First-principles data

monoclinic Pd4Pt4Rh in Cm, #8 by PBEsol → volume 15 Å³/atom
tetragonal BiCa2Pd9 in P4/mmm, #123, V_Pd^{0} defect (site 3 of 4), 24-atom cell, from the pure elements by PET-OMAD-S (machine-learned potential) → formation energy 1.3 eV
triclinic Hg5NaS6 in P1, #1, far pair by r²SCAN+rVV10 → shortest distance between the two Na atoms 5.555 Å
Ba2PdPH in P21/m, (010) surface, 4.4 Å film by LDA (remark: doubtful: it includes the strain energy of another functional's geometry) → surface energy 0.6 J/m2
cubic Ga2PdRu in Fm-3m, #225, Ga_Pd^{0} defect, 32-atom cell by HSE06 → density of states within about 0.4 eV of the Fermi level 0.338 states/eV per atom
KNa2VO4, (100) film, about 14 Å thick (on the ordered crystal's own axes), with S for the outermost O by HSE12 → computed smallest direct gap 3.560 eV
orthorhombic La2MnRh3Sb4 in C222, #21, Ag_Rh defect (5-fold site), 1 in 9 by r²SCAN → lattice constant a 6.476 Å, lattice constant b 6.486 Å, lattice constant c 10.74 Å, mean distance from the doped site to its 5 nearest neighbours 2.794 Å, change in volume per atom 1.426 %
FeIrCo4 in Pmmm by HSEsol (remark: not the ground state) → density of states within about 0.2 eV of the Fermi level 0.360 states/eV per atom, spin polarisation near the Fermi level -41.17 %, largest spin moment on one atom 3.191 μB
cubic Ba2BiFeO6 in Fm-3m, #225, (110) surface plane, 8.7 Å film by r²SCAN+rVV10 (remark: not the ground state) → ionization potential 5.1 eV
triclinic Au11BaZn in P-1, #2, N_i^{0} defect, 26-atom cell by r²SCAN → largest shift of a host atom 0.153 Å
orthorhombic AsIrLaPRu in C2221, #20 by r²SCAN (remark: doubtful: the cell and its end members may not have kept one structure) → energy of mixing from LaRuIrAs2 and LaRuIrP2 in the I-4m2 structure -3.260 meV/atom
Ra2YOsO6 in Fm-3m by HISS (remark: not the ground state) → computed widest gap near the Fermi level 2.744 eV, computed gap between filled and empty levels 2.744 eV, largest spin moment on one atom 1.755 μB
tetragonal Ag3Cu2 in I4/mmm, #139, (110) surface plane, 5.9 Å film by LDA → work function 4.8 eV
In3PAs2 in P63mc, neutral P vacancy, 36-atom cell, from the pure elements by PBEsol → formation energy 2.2 eV
triclinic K2MoO3S in P-1, #2, P_S defect, 1 in 4 by HSE06 → lattice constant a 6.232 Å, lattice constant b 7.285 Å, lattice constant c 7.801 Å, mean distance from the doped site to its nearest neighbour 2.337 Å, change in volume per atom 0.830 %
RbKZn2P2 in P-3m1 by r²SCAN → lattice constant a 4.071 Å, lattice constant c 10.50 Å, density 3.494 g/cm³, mean distance to the nearest neighbour 2.741 Å, shortest distance between two atoms 2.351 Å
tetragonal CaLa9Y2 in P4/mmm, #123, Ca_La^{0} defect (site 1 of 4), 24-atom cell by WC → density of states within about 0.4 eV of the Fermi level 1.503 states/eV per atom
trigonal Cd4Hg2SeTe5 in P3m1, #156, P_Te defect (site 5 of 5), 1 in 15 by PBEsol → computed gap between filled and empty levels 0.000 eV
orthorhombic Mg4PbSe5 in Imm2, #44, Te_Se defect (next to 4 Mg), 2.86% Te by HSE06 → lattice constant a 4.272 Å, lattice constant b 22.17 Å, lattice constant c 6.086 Å, mean distance from the doped site to its 4 nearest neighbours 2.771 Å, change in volume per atom 0.723 %
Pt16BiSb in C2/m by LDA → density of states within about 0.4 eV of the Fermi level 1.010 states/eV per atom
Sc4Ga3Ge in Pmm2, neutral Sc-on-Ga antisite (site 1 of 3), 32-atom cell, from the pure elements by PBEsol → formation energy 2.3 eV
monoclinic BaCaCo5Ge4 in Cm, #8 by PBEsol → density 6.766 g/cm³, mean distance to the nearest neighbour 2.421 Å, lattice constant a 12.07 Å, lattice constant b 3.952 Å, lattice constant c 8.774 Å, β of the conventional cell 116.5 °
tetragonal Ge2NdNi2 in I4/mmm, #139 by PBEsol+SOC → magnetic moment 0.7 μB/atom
monoclinic zirconium trialuminide in C2/m, #12, H_i^{0} defect, 32-atom cell by r²SCAN → largest shift of a host atom 0.070 Å
tetragonal FeSiY in P4/nmm, #129, V_Fe^{0} defect, 24-atom cell, from the pure elements by MACE-MPA-0 (machine-learned potential) → formation energy 1.1 eV
rhombohedral In5NP4 in R3m, #160, (11-20) surface plane, 6.1 Å film by LDA → ionization potential 5.3 eV
cubic AlH6LiRb2 in Fm-3m, #225, Ba_Rb defect, 1 in 8 by HSE06 (remark: doubtful: the moment doesn't fit the electron count, so bands are partly filled on this k-mesh) → computed widest gap near the Fermi level 2.981 eV, computed gap between filled and empty levels 0.000 eV, net spin moment of the cell 0.500 μB, largest spin moment on one atom 0.022 μB
tetragonal AuCuSi2Y in I-4m2, #119, (100) surface plane, 8.1 Å film by HSE06 → computed band gap 0.0 eV
chalcopyrite magnesium germanium diphosphide, Bi_Mg defect, 1 in 10 by optB86b-vdW (remark: doubtful: it includes the strain energy of another functional's geometry) → substitution energy 3.1 eV
rhombohedral Br6Li2RbSb in R-3, #148, Sn_Sb defect, 1 in 4 by r²SCAN → computed widest gap near the Fermi level 2.059 eV, computed gap between filled and empty levels 0.354 eV
MgRhPdZn in F-43m, (110) surface, 6.4 Å film by HSE06 → computed band gap 0.0 eV
tetragonal ordered YTe0.5Se0.5 in P4mm, #99 by r²SCAN → density of states within about 0.2 eV of the Fermi level 0.460 states/eV per atom, mean Fermi velocity 5.455 10⁵ m/s